First-principles data

MS-PBEl run on SrLa₅Ag₆, (010) film, ≈8-Å-thick layer, film plane {110} in the underlying cubic frame finished: workfunction = 2.75 eV
r2SCAN+SOC run on BaPdP (space group P6̄m2, hexagonal), (112̄0) surface, t_film = 6.2 Å finished: workfunction = 2.84 eV
BEEF-vdW run on TiCu4 (space group Pnma), (001) surface, 6.4 Å film finished: workfunction = 4.92 eV
DFT-PBEsol run on BaGa₂Ge₂ (space group I4/mmm, tetragonal), (100) surface, t_film = 13.4 Å finished: workfunction = 3.79 eV
DFT-PBEsol run on EuFeO3 (space group Pnma), (100) surface, 10.7 Å film (remark: not the ground state) finished: workfunction = 4.79 eV
DFT-PBEsol run on Ba₂As, (100) film, about 10 Å thick, with strontium in place of the outermost barium finished: workfunction = 2.11 eV
DFT (LDA) run on La₂AuCu (space group Pmn2₁, orthorhombic), (100) surface, t_film = 9.3 Å finished: workfunction = 3.37 eV
DFT-r2SCAN run on Mg₄La₂PtCu (space group Amm2, orthorhombic), (010) surface, t_film = 6.5 Å finished: workfunction = 3.15 eV
DFT-PBEsol run on LiRuO₃ (space group P2₁/m, monoclinic), (001) surface, t_film = 21.3 Å finished: workfunction = 5.82 eV
MS-B86bl run on Pd5Au4Bi (space group P4/mmm), (110) surface, 9.5 Å film finished: workfunction = 4.79 eV
AM05 run on BaCuSi (space group P6̄m2, hexagonal), (112̄0) surface, t_film = 6.2 Å finished: workfunction = 2.17 eV
DFT-HSE06 run on CaAu₂GaAl, (100) film, about 8 Å thick, with magnesium in place of the outermost aluminum finished: workfunction = 3.58 eV
DFT (LDA) run on BaIrGa₂ (space group R3̄m, rhombohedral), (101̄0) surface, t_film = 12.3 Å finished: workfunction = 2.97 eV
DFT-HSE06 run on MgNi₄As₂ (space group P4₂/mnm, tetragonal), (001) surface, t_film = 7.3 Å finished: workfunction = 4.83 eV
SG4 run on ScZrS (space group P4/nmm), (100) surface, 5.4 Å film finished: workfunction = 3.29 eV
BEEF-vdW run on Sc3Ni2Ga (space group P4/mmm), (110) surface, 4.5 Å film finished: workfunction = 3.42 eV
PBEsol+SOC run on PtNiCu₃ (space group Imm2, orthorhombic), (010) surface, t_film = 3.5 Å finished: workfunction = 4.84 eV
DFT-PBEsol run on ScTa2Ga4 (space group I4/mmm), (101) surface, 4.2 Å film finished: workfunction = 4.63 eV
DFT-PBEsol run on Fe6Co (space group I4/mmm), (110) surface, 9.9 Å film finished: workfunction = 4.96 eV
DFT-HSE06 run on Hf₂Ni₄ZnAl (space group P3̄m1, trigonal), (101̄0) surface, t_film = 7.0 Å finished: workfunction = 3.84 eV
DFT-PBEsol run on CoCu₂Al₃ (space group P3m1, trigonal), (112̄0) surface, t_film = 5.4 Å finished: workfunction = 4.40 eV
r2SCAN+SOC run on HfTa₅Mo₄ (space group P4/mmm, tetragonal), (101) surface, t_film = 9.5 Å finished: workfunction = 3.74 eV
DFT-HSE06 run on Au₂Cu₈Si (space group C2/m, monoclinic), (100) surface, t_film = 12.7 Å finished: workfunction = 4.50 eV
DFT-r2SCAN run on Co₄PtAl₅ (space group P4/mmm, tetragonal), (110) surface, t_film = 7.9 Å (remark: doubtful) finished: workfunction = 4.90 eV